Computed values

crystal  space group  system  theory  remark  result
rhombohedral Nb3W3Al2  R32  -  PET-OMAD-S (machine-learned potential)  -  bulk elastic modulus 191 GPa
monoclinic Ag2TeS2Se  Cc  neutral sulfur antisite on the selenium site, 48-atom cell  HSE06  -  calculated width of the largest electronic gap close to EF 2.242 eV; calculated HOMO-LUMO gap 2.242 eV
cubic LiBa2RuO6  Fm-3m  -  HSE06  doubtful: it includes the strain energy of another functional's geometry  enthalpy of formation -1.8 eV per atom
orthorhombic TaNb2Mo3  Pmma  neutral niobium antisite on the tantalum site, 24-atom cell, from the pure elements  r²SCAN+SOC  doubtful: it includes the strain energy of another functional's geometry  E_f 0.0 eV
tetragonal Ti2CuH2  I4/mmm  (100) facet, 4.7 Å film  HSE06  -  calculated VBM–CBM gap 0.0 eV
rhombohedral ordered HfAs0.5P0.5  R-3m  -  PBEsol  -  D(E) averaged from about 0.4 eV below to about 0.4 eV above EF 0.396 states/eV per atom
monoclinic ThPo2Br2  C2/m  (001) facet, 13.5 Å film  HSEsol  -  electron affinity (EA) 5.1 eV
rhombohedral Hf2CSe  R3m  -  PET-OMAD-S (machine-learned potential)  -  C44 125.2 GPa; VRH Poisson's ratio 0.222; polycrystalline longitudinal elastic wave velocity vl 5.025 km/s; vt (polycrystal) 3.003 km/s; Debye temperature from elastic wave velocities 397.0 K
tetragonal ordered W0.8Mo0.2  I4/m  (100) facet, 10.6 Å film  r2SCAN  -  electron work function 4.3 eV
tetragonal Zr2PbO2  I4/mmm  -  v2-sregTM  -  D(E) averaged from about 0.4 eV below to about 0.4 eV above EF 0.453 states/eV per atom
Bi3Te2S  P-3m1  Co substituting for Bi (next to 6 Te), 1 in 18  mBEEF  doubtful: it includes the strain energy of another functional's geometry  ΔE_sub 0.9 eV
tetragonal ZrZn2Sb  I-4m2  -  PBEsol  -  volume 18 Å3/atom